subsurface interstitial C under the stepped Ir(211) surface, 1.4 C atoms/nm², most stable site 2.15 to 4.3 Å deep | rev-vdW-DF2 | height of C above the clean surface's top atoms -3.74 Å | distance from C to the nearest Ir 2.04 Å | Bader charge of C -0.57 e